compound, symmetry, system, theory, remark, result
beta-Ti4Bi2O11, -, "+1% strain along the [010] axis, no transverse cell relaxation", HSE06, without LO-TO splitting, highest optical phonon frequency at Γ 911 cm-1
MoTi3Si2, P4/mmm, -, PBEsol, "doubtful: differences from other cells or methods may come from unequal k-meshes, smearings or other settings", phonon-limited basal-plane resistivity at 300 K 79.15 μΩ cm; phonon-limited resistivity along the c axis at 300 K 58.29 μΩ cm; electron-phonon coupling strength λ 0.556; electron mean free path (EMFP) at 300 K 2.731 nm
RuCuAg2, P4mm, -, r2SCAN, -, aggregate shear-wave velocity V_S 2.007 km s⁻¹; θ_D from the mean sound velocity 274.3 K
tetragonal GaAgS2, -, -, r2SCAN, -, softest optical mode frequency at q = 0 (negative if unstable) 34.53 cm-1
Al2CdZnBr8, P1, -, rVV10, -, softest optical mode frequency at q = 0 (negative if unstable) 28.42 cm-1
Mn3CoFe2, P2/m, -, LDA, not the ground state; doubtful, calculated bandgap energy 0.00 eV
SnCs2Cl4Br2, I4/mmm, -, PBEsol+D3(BJ)-ATM, -, heat of formation -1.68 eV/atom
Mg2Cd2ZnTe5, R3m, +1.12% shear strain between [0001] and [1-100], PBEsol, -, calculated bandgap energy 1.04 eV
Ga4PAs2Sb, R3m, -, HISS+SOC, -, calculated smallest valence-to-conduction band gap at the same k-point 0.598 eV; hole conductivity effective mass (directional harmonic mean) 0.168 m_0
Ru2Ca3Sr5N8, P1, -, HSE06, -, cell volume per atom 16.8 Å³/atom
CsNa2RhCl6, R-3, at 6 GPa, LMBJ, -, calculated smallest valence-to-conduction band gap at the same k-point 3.171 eV
Au4Si, I-42m, [110] axis strained uniaxially by -3%, PET-OMat-S (machine-learned potential), -, energy relative to the unstrained structure 1.644 meV/atom; uniaxial tensile stress (negative in compression) -0.967 GPa
SnBaAs, P21/m, -, PBEsol, doubtful: it relaxed to a cell whose proportions differ from the given one's by over 8%; without LO-TO splitting, highest optical phonon frequency at Γ 185 cm-1
AlCu, Pm-3m, "biaxial ε_∥ = +2.4%, (001) plane", rSCAN, -, density of states within about 0.2 eV of the Fermi energy 0.267 states/eV per atom; average electron speed at the Fermi level 9.592 10⁵ m/s; mean biaxial stress (tension positive) -1.333 GPa
Ta4SbAs7, P1, -, r2SCAN, -, D_calc 10.15 g/cm3; average nearest-neighbor distance 2.630 Å; lattice parameter a 5.046 Å; unit-cell edge length b 6.890 Å; unit-cell parameter c 7.127 Å; average distance between As and its 5 nearest neighbours 2.713 Å
Zr3S2Se4, R3, +1% uniaxial strain along [0001], DD-RSH-CAM, -, calculated smallest valence-to-conduction band gap at the same k-point 1.948 eV
Ni2LaP2, I4/mmm, -, WC, -, heat of formation -1.07 eV/atom
AgCu2Au, Pmmm, -, PBEsol, without LO-TO splitting, highest optical phonon frequency at Γ 209 cm-1
KCsH2S2, Pm, "biaxial ε_∥ = -1%, (100) plane", r2SCAN, -, longest center-to-vertex distance in the S coordination polyhedron 1.345 Å
L12 Ni3Mn, Pm-3m, "+2% strain along the [001] axis, no transverse cell relaxation", HISS, "doubtful: the run may have ended in a false, metastable or unconverged electronic or spin state; without LO-TO splitting", highest optical phonon frequency at Γ 293 cm-1
CdZnPbBeS4, I-4, -, r2SCAN, -, heat of formation -0.82 eV/atom
Li4K2AsSb, Pmm2, -, PBEsol, -, lattice parameter a 4.584 Å; unit-cell edge length b 6.787 Å; unit-cell parameter c 6.395 Å; D_calc 2.526 g/cm3; average nearest-neighbor distance 2.801 Å
CaLa, P-3m1, -, PBEsol, -, heat of formation 0.05 eV/atom
Cr2Mo6ZrHf3, R3m, -, r2SCAN, -, softest optical mode frequency at q = 0 (negative if unstable) 91.90 cm-1